With PBEsol + harmonic transition-state theory on rescaled r²SCAN geometries and vibrations, we obtain for diffusion of interstitial bromine in TiSi₂ (space group Fddd) (at the energy minimum Br displaces one Si and sits on its site, along [001], the direction of fastest diffusion (a ≤ b ≤ c), p(Br₂) = 1 bar, dilute-limit approximation, compound formation neglected) (remark: not checked against measurements; the small cell strains the saddle, raising its energy) a common logarithm of the permeability coefficient in atoms per metre per second at 100 °C of -64.7, a common logarithm of the permeability coefficient in atoms per metre per second at 400 °C of -28.2 and a common logarithm of the permeability coefficient in atoms per metre per second at 800 °C of -11.2.
With PBEsol + harmonic transition-state theory on rescaled r²SCAN geometries and vibrations, we obtain for diffusion of interstitial oxygen in W (space group Pm3̄n) (p(O₂) = 1 bar, dilute-solution approximation, compound formation neglected) (remark: the same calculation in r2SCAN missed its lab check on diffusivities) a common logarithm of the permeability coefficient in atoms per metre per second at 800 °C of 14.3.
With PBEsol + harmonic transition-state theory on rescaled r²SCAN geometries and vibrations, we obtain for diffusion of interstitial fluorine in Ti (space group P6₃/mmc) (fastest diffusion direction, nearly isotropic, p(HF) = p(H₂) = 1 bar, assuming a dilute solution and no compound formation) (remark: not checked against measurements; beyond the dilute limit, so only a formal value) a common logarithm of the permeability coefficient in atoms per metre per second at 100 °C of 10.1, a common logarithm of the permeability coefficient in atoms per metre per second at 400 °C of 13.9 and a common logarithm of the permeability coefficient in atoms per metre per second at 800 °C of 15.7.
With r²SCAN + harmonic transition-state theory, we obtain for F migration by the interstitial mechanism in AuAl2 (space group Fm-3m) (under 1 bar of F2, as if the solution stayed dilute and no compound formed) (remark: not checked against measurements; the barrier differs much at the rougher settings that chose the path; in at least one functional the barrier is too small to resolve; beyond the dilute limit, so only a formal value) a common logarithm of the permeability coefficient in atoms per metre per second at 100 °C of 42.4, a common logarithm of the permeability coefficient in atoms per metre per second at 400 °C of 31.9 and a common logarithm of the permeability coefficient in atoms per metre per second at 800 °C of 27.1.
Calculations on diffusion of interstitial hydrogen in VN (space group P6̄m2) (direction of maximum diffusivity [001], in H₂ at 1 bar, extrapolated from infinite dilution, quantum tunneling and compound phases not considered) with r²SCAN + harmonic transition-state theory (remark: not checked against measurements) yield a common logarithm of the permeability coefficient in atoms per metre per second at 100 °C of -5.6, a common logarithm of the permeability coefficient in atoms per metre per second at 400 °C of 5.7 and a common logarithm of the permeability coefficient in atoms per metre per second at 800 °C of 11.0.
With r²SCAN+rVV10 + harmonic transition-state theory on rescaled r²SCAN geometries and vibrations, we obtain for O migration by the interstitial mechanism in TiAl3 (space group I4/mmm) (in the fastest direction, nearly isotropic, under 1 bar each of H2O and H2, as if the solution stayed dilute and no compound formed) (remark: not checked against measurements; beyond the dilute limit, so only a formal value) a common logarithm of the permeability coefficient in atoms per metre per second at 100 °C of 16.7, a common logarithm of the permeability coefficient in atoms per metre per second at 400 °C of 18.3 and a common logarithm of the permeability coefficient in atoms per metre per second at 800 °C of 19.4.
Calculations on diffusion of interstitial oxygen in TiB₂ (space group P6/mmm) (along the fastest axis, parallel to the (001) plane, H₂O and H₂ partial pressures of 1 bar each, dilute-solution approximation, compound formation neglected) with r²SCAN+rVV10 + harmonic transition-state theory on rescaled r²SCAN geometries and vibrations (remark: not checked against measurements) yield a common logarithm of the permeability coefficient in atoms per metre per second at 100 °C of -53.7, a common logarithm of the permeability coefficient in atoms per metre per second at 400 °C of -20.9 and a common logarithm of the permeability coefficient in atoms per metre per second at 800 °C of -5.6.
With r²SCAN+rVV10 + harmonic transition-state theory on rescaled r²SCAN geometries and vibrations, we obtain for diffusion of interstitial nitrogen in Rh (space group Fm3̄m) (p(NH₃) = p(H₂) = 1 bar, assuming a dilute solution and no compound formation) (remark: the same calculation in r2SCAN missed its lab check on diffusivities) a common logarithm of the permeability coefficient in atoms per metre per second at 100 °C of -24.9, a common logarithm of the permeability coefficient in atoms per metre per second at 400 °C of -3.2 and a common logarithm of the permeability coefficient in atoms per metre per second at 800 °C of 7.1.
Calculations on diffusion of interstitial carbon in Ni₃Al (space group Pm3̄m) (p(CH₄) = p(H₂) = 1 bar, assuming a dilute solution and no compound formation) with r²SCAN+rVV10 + harmonic transition-state theory on rescaled r²SCAN geometries and vibrations (remark: not checked against measurements; run without spin, though r2SCAN would give the crystal moments; beyond the dilute limit, so only a formal value) yield a common logarithm of the permeability coefficient in atoms per metre per second at 100 °C of -16.9, a common logarithm of the permeability coefficient in atoms per metre per second at 400 °C of 3.2 and a common logarithm of the permeability coefficient in atoms per metre per second at 800 °C of 12.7.
With PBEsol + harmonic transition-state theory on rescaled r²SCAN geometries and vibrations, we obtain for O migration by the interstitial mechanism in Mo3Si (space group Pm-3n) (under 1 bar each of H2O and H2, as if the solution stayed dilute and no compound formed) (remark: not checked against measurements) a common logarithm of the permeability coefficient in atoms per metre per second at 100 °C of -30.6, a common logarithm of the permeability coefficient in atoms per metre per second at 400 °C of -7.8 and a common logarithm of the permeability coefficient in atoms per metre per second at 800 °C of 2.9.
With r²SCAN+rVV10 + harmonic transition-state theory on rescaled r²SCAN geometries and vibrations, we obtain for diffusion of interstitial oxygen in Os (space group P6₃/mmc) (∥ [001] (fastest axis), P_O₂ = 1 bar, hypothetical dilute solid solution with no compound formed) (remark: the same calculation in r2SCAN missed its lab check on diffusivities; reaching this path from the most stable site may cost more) a common logarithm of the permeability coefficient in atoms per metre per second at 100 °C of -37.8, a common logarithm of the permeability coefficient in atoms per metre per second at 400 °C of -13.2 and a common logarithm of the permeability coefficient in atoms per metre per second at 800 °C of -1.7.
With PBEsol + harmonic transition-state theory on rescaled r²SCAN geometries and vibrations, we obtain for diffusion of interstitial carbon in Ti₂N (space group P4₂/mnm) (parallel to [001], the direction of highest diffusivity, in 1 bar CH₄ + 1 bar H₂, treated as a dilute solid solution with no compound phases, at equilibrium C replaces one N and pushes it off its site) (remark: not checked against measurements; the lowest interstitial has a host atom off its site, which may take a high barrier to reach; in the undisturbed crystal it would dissolve less, bind to vacancies much more strongly and perhaps move faster; reaching this path from the most stable site may cost more; beyond the dilute limit, so only a formal value) a common logarithm of the permeability coefficient in atoms per metre per second at 100 °C of 9.4, a common logarithm of the permeability coefficient in atoms per metre per second at 400 °C of 17.4 and a common logarithm of the permeability coefficient in atoms per metre per second at 800 °C of 21.4.